1. MoPt2SeS4Te (P1): rev-vdW-DF2 energy of mixing from MoPt2Se5Te and MoPt2S5Te in the Cm structure -4.423 meV/atom
2. Pt2MoSe4STe (P1): rev-vdW-DF2 energy of mixing from MoPt2Se5Te and MoPt2S5Te in the Cm structure -1.325 meV/atom